Q: What does r²SCAN+rVV10 give for tetragonal (P42/nmc) Hf0.5Zr0.5O2 with Ti on 12.5% of the cation sites (clamped to the polar phase's (111) plane at -2% biaxial strain, in its own lowest orientation, one quasi-random Hf14Zr14Ti4O64 cell) (remark: the tetragonal cell is distorted, and is tetragonal only on average)?
A: The average AIM (Bader) charge of Ti is 2.35 e, the average AIM (Bader) charge of Hf is 2.73 e, the average AIM (Bader) charge of Zr is 2.69 e and the average AIM (Bader) charge of O is -1.33 e.